Bi_i in cubic Y3Au3Bi4 (I-43d) was studied in HSE06 hybrid DFT, where its (+3/+2) defect level above the top of the valence band equals 0.28 eV, its (+3/+2) defect level below the bottom of the conduction band equals 0.46 eV, its (+2/+1) defect level above the top of the valence band equals 0.29 eV, its (+2/+1) defect level below the bottom of the conduction band equals 0.45 eV, its (+1/0) defect level above the top of the valence band equals 0.74 eV and its (+1/0) defect level below the bottom of the conduction band equals 0.00 eV.
Within r2SCAN meta-GGA, tetragonal Mg7Au2Sn (I4/mmm) is found to have an electric field gradient V_zz at Au of 0.50 ×10²¹ V/m², a gold electric field gradient (EFG) asymmetry parameter of 0.00, a magnitude of C_Q(Au) of 6.61 MHz and a maximum gold nuclear quadrupole resonance (NQR) frequency of 3.30 MHz.
Within r2SCAN meta-GGA, monoclinic Li2PaSnSe4 (P2/m) is found to have an average partial charge on lithium by Bader partitioning of 0.91 e, an average partial charge on protactinium by Bader partitioning of 2.08 e, an average partial charge on tin by Bader partitioning of 0.96 e and an average partial charge on selenium by Bader partitioning of -1.22 e.
Within r2SCAN+rVV10, monoclinic NaAg2OsCl8 (P2/m) is found to have an electric field gradient V_zz at Os of 14.0 ×10²¹ V/m², an osmium electric field gradient (EFG) asymmetry parameter of 0.27, a magnitude of C_Q(Os) of 290 MHz and a maximum osmium nuclear quadrupole resonance (NQR) frequency of 147 MHz.
Within r2SCAN meta-GGA, beta-Cu2V2O7 (C2/c) is found to have a √⟨u_a²⟩ of Cu at 298 K of 0.111 Å, a u_rms(Cu) along b at 298 K of 0.077 Å, a √⟨u_c²⟩ of Cu at 298 K of 0.076 Å, a √⟨u_a²⟩ of V at 298 K of 0.095 Å, a u_rms(V) along b at 298 K of 0.080 Å and a √⟨u_c²⟩ of V at 298 K of 0.070 Å.
Sc6AgC4 (Cmcm) was studied in r2SCAN meta-GGA, where its heat of formation equals -0.50 eV atom⁻¹.
an orthorhombic Si2N2O(100)/hexagonal InGaO3(0001) stack was studied in r2SCAN+rVV10, where its W_sep equals 2.45 J/m².
Within r2SCAN+rVV10 with HSE06 band edges, tetragonal BiOBr(001) covered by cubic MgSe2(100) (remark: this method missed its lab check) is found to have a conduction band offset ΔE_c (positive if lower in BiOBr) of 1.93 eV.
O vacancy in BaSrTi2O6 (I4mm) (site 4b at 0 0.5 0.01) was studied in DD-RSH-CAM (remark: further charges may be stable; By its imaginary polar vibration the perfect crystal would distort at 0 K, and these numbers are for the undistorted form), where its (+2/+1) defect level below the bottom of the conduction band equals 0.55 eV.
Neutral V_Si in trigonal Fe5Si (P-3m1) (Si-rich conditions) was studied in r2SCAN meta-GGA (remark: ends as Fe on Si's site, 4.7 Å from a vacancy of Fe), where its formation enthalpy equals 2.02 eV.
La2CrPd3As4 (P-4m2) was studied in r2SCAN + SOC, where its Cr orbital moment for magnetization along the c axis equals -0.020 μB, its orbital magnetic moment of lanthanum with spins along the a axis equals -0.004 μB and its orbital magnetic moment of chromium with spins along the a axis equals -0.013 μB.
Within r2SCAN meta-GGA, Ir-193 Moessbauer spectrometry of tetragonal SrIrPdSn2 (P4/nmm) is found to have an Ir Mössbauer ΔE_Q of -0.30 mm/s, an electric field gradient V_zz at Ir of -1.98 ×10²¹ V/m² and an iridium electric field gradient (EFG) asymmetry parameter of 0.00.